La3Zn2In4 in C2/m
functional: r²SCAN
elastic constant (C46): -3.3 GPa

C9H7FO2S in P-1
functional: r2SCAN+rVV10
elastic constant (C24): -4.1 GPa
elastic constant (C25): -2.7 GPa
elastic constant (C26): 0.9 GPa
elastic constant (C34): -0.3 GPa
elastic constant (C35): -2.4 GPa
elastic constant (C36): 5.4 GPa

PdCuIn in I4mm
functional: r²SCAN
elastic constant (C11): 134 GPa
elastic constant (C12): 132 GPa
elastic constant (C13): 124 GPa
elastic constant (C33): 187 GPa
elastic constant (C44): 53.6 GPa
elastic constant (C66): 71.7 GPa

ZrPdGa5 in P4/mmm
functional: r²SCAN
elastic constant (C11): 165 GPa
elastic constant (C12): 57.5 GPa
elastic constant (C13): 84.0 GPa
elastic constant (C33): 176 GPa
elastic constant (C44): 34.0 GPa
elastic constant (C66): 27.9 GPa